Simulation summary

## Ba2SiSe2S2 in P2_1/m, #11
hybrid DFT (HSE06) results
calculated E_gap: 3.7 eV